DFT results

a single Mn adatom at an A step (with a square microfacet) of Rh(111)
functional: transition-state theory on RPBE with PBEsol's prefactor
remark: the same calculation in r2SCAN+rVV10 missed its lab check on barriers
rate per path of hopping on the terrace (25 °C): 2.6e+10 s⁻¹
rate per path of hopping on the terrace (100 °C): 6.4e+10 s⁻¹